## monoclinic Mg8YAg4 in C2/m, Cd substitutional on Mg (CdMg) (12-fold site), 1 in every 16 substituted
r²SCAN results
length of lattice vector a: 11.20 Å
lattice parameter b: 9.760 Å
c: 5.626 Å
⟨dNN⟩ (dopant site, 12-fold coordination): 3.061 Å
per-atom volume change ΔV/V0: -0.190 %

## monoclinic Ba3Pt7B2 in C2/m
r²SCAN results
length of lattice vector a: 9.872 Å
lattice parameter b: 5.700 Å
c: 8.561 Å

## monoclinic Mg4Ni2PdCu in C2/m
r²SCAN results
length of lattice vector a: 7.548 Å
lattice parameter b: 4.351 Å
c: 7.557 Å
density ρ: 5.463 g/cm^3
mean distance to the closest neighbouring atom: 2.656 Å
average distance between Pd and its 8 nearest neighbours: 2.672 Å

## ZrAuGe2 in C2/m, Ga substituting for Au, 1 in 8
r²SCAN results
length of lattice vector a: 5.481 Å
lattice parameter b: 5.481 Å
c: 10.00 Å
⟨dNN⟩ (dopant site, 8-fold coordination): 2.713 Å
per-atom volume change ΔV/V0: -0.319 %